When NbCrN2 (P4/mmm) (-3% uniaxial strain along [100]) is calculated with DFT-PBEsol, the density of states within about 0.2 eV of the Fermi level is 0.443 states/eV per atom, the mean Fermi velocity is 6.023 10⁵ m/s, the spin polarisation near the Fermi level is 1.53 %, the largest spin moment on one atom is 2.310 μB and the uniaxial stress, positive in tension is -12.71 GPa. We ran DFT-PBEsol on Cu3Au-type TiPt3 (ε_biax = -2.4% in the (001) plane) and found that its density of states within about 0.2 eV of the Fermi level is 0.429 states/eV per atom, its mean Fermi velocity is 2.804 10⁵ m/s, its energy relative to the unstrained cell is 22.96 meV/atom and its mean in-plane stress, positive in tension is -10.71 GPa. We ran LDA (VWN) on tetragonal NbRe3 (P4/mmm) and found that its density of states within about 0.2 eV of the Fermi level is 0.902 states/eV per atom and its mean Fermi velocity is 5.373 10⁵ m/s. We ran DFT (LDA) on monoclinic LiAgCuTe2 (C2/m) and found that its density of states within about 0.2 eV of the Fermi level is 0.355 states/eV per atom. We ran SCAN on tetragonal ordered Zr0.5Ti0.5N (P4/mmm) (ε_biax = -1% in the (110) plane) and found that its density of states within about 0.2 eV of the Fermi level is 0.385 states/eV per atom and its mean Fermi velocity is 7.841 10⁵ m/s. When hexagonal HfWN2 (P-6m2) (-3% [1-100] uniaxial strain) is calculated with DFT-PBE, the density of states within about 0.2 eV of the Fermi level is 0.360 states/eV per atom. When hexagonal diamond Sn (P63/mmc) is calculated with DFT-PBE (remark: doubtful), the density of states within about 0.2 eV of the Fermi level is 0.049 states/eV per atom. When monoclinic Cu3PS4 (Pm) (biaxially strained by +1.6% in the (001) plane, cell otherwise fixed) is calculated with rVV10, the density of states within about 0.2 eV of the Fermi level is 0.429 states/eV per atom. We ran DFT-PBEsol on an ultrathin sheet of Ta3CrSe8 and found that its density of states within about 0.2 eV of the Fermi level is 0.295 states/eV per atom and its spin polarisation near the Fermi level is -37.60 %. We ran DFT-PBE on orthorhombic ZrTi2Si2Ge (Cmmm) (P = 5 GPa) and found that its density of states within about 0.2 eV of the Fermi level is 0.541 states/eV per atom. We ran r2SCAN+rVV10 on monoclinic ordered IrSi0.25Ge0.75 (Cm) and found that its density of states within about 0.2 eV of the Fermi level is 0.256 states/eV per atom. We ran DFT-PBEsol on AuInS2 (P3m1) and found that its density of states within about 0.2 eV of the Fermi level is 0.179 states/eV per atom and its mean Fermi velocity is 3.900 10⁵ m/s.